Calculated properties

- GaN (P63mc) at a doping level of 2.7×10²¹ cm⁻³ (6.25% substitution of N by P), regularly spaced neutral dopants, constrained to the pristine r2SCAN cell, no SO coupling: TASK on r2SCAN geometries (remark: not checked against measurements; the valence band edge is ill-defined) change in energy with doping of the lowest level arising from valence band edge splitting -0.250 eV, lowest-sublevel spectral weight of the split valence band edge Ev 54 %, doping-induced shift of the second-lowest sublevel of the split valence band edge 0.837 eV, spectral weight in the next-to-lowest level arising from valence band edge splitting 39 %
- manganese-doped R3m InGaZnO₄ with a dopant concentration of 1.4×10²¹ cm⁻³ (11.1% of the zinc sites), crystalline, Ga and Zn in distinct layers, ordered neutral dopants, lattice constants fixed at pristine r2SCAN values, SOC neglected: TASK on r2SCAN geometries (remark: not checked against measurements; the valence band edge is ill-defined) doping-induced shift of the lowest level of the split valence band edge (majority spin) -0.220 eV, spectral weight w of the lowest-lying sublevel of the majority-spin valence-band edge 58 %, doping-induced valence-band-edge shift ΔEv for the second-lowest split component (majority spin) 1.116 eV, majority-spin spectral weight carried by the second-lowest level arising from the splitting of the valence band maximum (VBM) 32 %
- AlN (P63mc) with Sb on 2.78% of the N sites (1.3×10²¹ cm⁻³), periodic array of neutral dopants, at the undoped r2SCAN lattice, no spin-orbit coupling: TASK on r2SCAN geometries (remark: not checked against measurements) change in energy with doping of the lowest level arising from valence band edge splitting -0.172 eV, lowest-sublevel spectral weight of the split valence band edge Ev 84 %, doping-induced shift of the second-lowest sublevel of the split valence band edge 1.501 eV, spectral weight in the next-to-lowest level arising from valence band edge splitting 10 %
- c-Si (Fd-3m) containing 1.5×10²¹ V atoms per cm³ on lattice sites (3.12 at.%), regularly spaced neutral dopants, constrained to the pristine r2SCAN cell, no SO coupling: LAK on r2SCAN geometries (remark: not checked against measurements; its carriers are neither clearly free nor bound; the valence band edge is ill-defined) doping-induced shift of the lowest level of the split valence band edge (minority spin) -0.658 eV, lowest Ev sublevel spectral weight (minority spin) 18 %, energy shift on doping of the second-lowest component of the split valence band maximum in the minority-spin channel 0.122 eV, spectral weight of the next-to-lowest minority-spin level formed by the splitting of the top of the valence band 72 %
- Si-doped InAlP₂ (P4̅m2), 3.12% Si_P, 6.8×10²⁰ cm⁻³, ordered alloy phase, periodic dopants in the neutral charge state, undoped r2SCAN lattice vectors, spin-orbit effects omitted: HSE06 on r2SCAN geometries (remark: not checked against measurements; the valence band edge is ill-defined) doping-induced shift of the lowest level of the split valence band edge (minority spin) -0.221 eV, lowest Ev sublevel spectral weight (minority spin) 28 %, energy shift on doping of the second-lowest component of the split valence band maximum in the minority-spin channel 0.096 eV, spectral weight of the next-to-lowest minority-spin level formed by the splitting of the top of the valence band 47 %, change in energy on doping of the third-lowest level of the split valence band edge, minority spin 0.732 eV, percentage spectral weight of the third-lowest split VBM level, minority spin 21 %
- cubic In₂O₃ (Ia-3) doped with 1.9×10²¹ cm⁻³ Bi (6.25% of the In sites), neutral dopant in a periodic supercell, site coordinated by 6 O, undoped r2SCAN lattice parameters, site symmetry -3, without SOC: LAK on r2SCAN geometries (remark: not checked against measurements; another form is close in energy, and other methods may prefer it) change in energy with doping of the lowest level arising from valence band edge splitting -0.086 eV, lowest-sublevel spectral weight of the split valence band edge Ev 54 %, doping-induced shift of the second-lowest sublevel of the split valence band edge -0.007 eV, spectral weight in the next-to-lowest level arising from valence band edge splitting 40 %
- cubic SrTiO₃ (Pm-3m) with Ta at 6.25% of the Ti positions and a dopant density of 1.0 × 10²¹ /cm³, regularly spaced neutral dopants, constrained to the pristine r2SCAN cell, no SO coupling: HSE06 on r2SCAN geometries (remark: not checked against measurements; forms that distort the whole host were lower) change in energy with doping of the lowest level arising from valence band edge splitting -0.183 eV, lowest-sublevel spectral weight of the split valence band edge Ev 10 %, doping-induced shift of the second-lowest sublevel of the split valence band edge -0.066 eV, spectral weight in the next-to-lowest level arising from valence band edge splitting 89 %
- gallium-doped diamond (Fd-3m, 1.56% of C sites substituted, 2.8×10²¹ cm⁻³), regularly spaced neutral dopants, constrained to the pristine r2SCAN cell, no SO coupling: TASK on r2SCAN geometries (remark: not checked against measurements; its carriers are neither clearly free nor bound; the valence band edge is ill-defined) change in energy with doping of the lowest level arising from valence band edge splitting -1.171 eV, lowest-sublevel spectral weight of the split valence band edge Ev 29 %, doping-induced shift of the second-lowest sublevel of the split valence band edge 0.657 eV, spectral weight in the next-to-lowest level arising from valence band edge splitting 67 %
- Zn₂SnO₄ (P₄₁₂₂) with 6.25% of the O sites occupied by F (3.1×10²¹ cm⁻³), neutral periodic dopants (3 Zn, 1 Sn neighbours), undoped r2SCAN lattice, 1 site symmetry, no spin-orbit: LAK on r2SCAN geometries (remark: not checked against measurements; another form is close in energy, and other methods may prefer it) change in energy with doping of the lowest level arising from valence band edge splitting -0.051 eV, lowest-sublevel spectral weight of the split valence band edge Ev 43 %, doping-induced shift of the second-lowest sublevel of the split valence band edge 0.054 eV, spectral weight in the next-to-lowest level arising from valence band edge splitting 32 %
- 4H-SiC (P63mc) with Se on 2.78% of the C sites (1.3×10²¹ cm⁻³), periodic array of neutral dopants, site beside 4 Si (hexagonal), at the undoped r2SCAN lattice, site symmetry m, no spin-orbit coupling: LAK on r2SCAN geometries (remark: not checked against measurements; another form is close in energy, and other methods may prefer it) change in energy with doping of the lowest level arising from valence band edge splitting -0.025 eV, lowest-sublevel spectral weight of the split valence band edge Ev 47 %, doping-induced shift of the second-lowest sublevel of the split valence band edge 0.047 eV, spectral weight in the next-to-lowest level arising from valence band edge splitting 43 %
- Ge (Fd-3m) with Ti on 3.12% of the Ge sites (1.4×10²¹ cm⁻³), periodic array of neutral dopants, at the undoped r2SCAN lattice, no spin-orbit coupling, conduction band edge taken at L: LAK on r2SCAN geometries (remark: not checked against measurements) change in energy with doping of the lowest level arising from valence band edge splitting -0.277 eV, lowest-sublevel spectral weight of the split valence band edge Ev 79 %, doping-induced shift of the second-lowest sublevel of the split valence band edge 1.953 eV, spectral weight in the next-to-lowest level arising from valence band edge splitting 12 %
- InAlP2 (P-4m2) with Ge on 3.12% of the P sites (6.8×10²⁰ cm⁻³), ordered alloy, periodic array of neutral dopants, at the undoped r2SCAN lattice, no spin-orbit coupling: TASK on r2SCAN geometries (remark: not checked against measurements; the valence band edge is ill-defined) doping-induced shift of the lowest level of the split valence band edge (minority spin) -0.227 eV, lowest Ev sublevel spectral weight (minority spin) 29 %, energy shift on doping of the second-lowest component of the split valence band maximum in the minority-spin channel 0.134 eV, spectral weight of the next-to-lowest minority-spin level formed by the splitting of the top of the valence band 45 %, change in energy on doping of the third-lowest level of the split valence band edge, minority spin 0.668 eV, percentage spectral weight of the third-lowest split VBM level, minority spin 20 %
- MgZnO₂, Pmc2₁ phase, with 12.5% of Zn replaced by Ga (2.6 × 10^21 cm^-3), ordered alloy phase, periodic dopants in the neutral charge state, undoped r2SCAN lattice vectors, spin-orbit effects omitted: HSE06 on r2SCAN geometries (remark: not checked against measurements) change in energy with doping of the lowest level arising from valence band edge splitting -0.498 eV, lowest-sublevel spectral weight of the split valence band edge Ev 11 %, doping-induced shift of the second-lowest sublevel of the split valence band edge -0.074 eV, spectral weight in the next-to-lowest level arising from valence band edge splitting 79 %
- In2O3 (Ia-3) with Se on 4.17% of the O sites (1.9×10²¹ cm⁻³), periodic array of neutral dopants, at the undoped r2SCAN lattice, no spin-orbit coupling: TASK on r2SCAN geometries (remark: not checked against measurements) change in energy with doping of the lowest level arising from valence band edge splitting -0.155 eV, lowest-sublevel spectral weight of the split valence band edge Ev 11 %, doping-induced shift of the second-lowest sublevel of the split valence band edge -0.106 eV, spectral weight in the next-to-lowest level arising from valence band edge splitting 8 %, change on doping of the energy of the third-lowest level split off the valence band edge -0.005 eV, percentage spectral weight of the third-lowest split VBM level 61 %
- MgZnO2 (Pmc21) with Hf on 12.5% of the Mg sites (2.6×10²¹ cm⁻³), ordered alloy, periodic array of neutral dopants, at the undoped r2SCAN lattice, site symmetry m, no spin-orbit coupling: r2SCAN (remark: not checked against measurements; the host is distorted throughout the cell) change in energy with doping of the lowest level arising from valence band edge splitting -0.431 eV, lowest-sublevel spectral weight of the split valence band edge Ev 28 %, doping-induced shift of the second-lowest sublevel of the split valence band edge -0.051 eV, spectral weight in the next-to-lowest level arising from valence band edge splitting 46 %
- 2H-MoTe₂ (space group P63/mmc) with Ti replacing 4.17% of the Mo atoms (5.4×10²⁰ cm⁻³), bulk van der Waals crystal, ordered neutral dopants, lattice fixed at undoped-host r2SCAN+rVV10 values, mm2 (C2v) site, without spin-orbit coupling: LAK on r2SCAN+rVV10 geometries (remark: not checked against measurements; another form is close in energy, and other methods may prefer it) doping-induced shift of the lowest level of the split valence band edge (minority spin) -0.292 eV, lowest Ev sublevel spectral weight (minority spin) 19 %, energy shift on doping of the second-lowest component of the split valence band maximum in the minority-spin channel -0.147 eV, spectral weight of the next-to-lowest minority-spin level formed by the splitting of the top of the valence band 8 %, change in energy on doping of the third-lowest level of the split valence band edge, minority spin 0.041 eV, percentage spectral weight of the third-lowest split VBM level, minority spin 27 %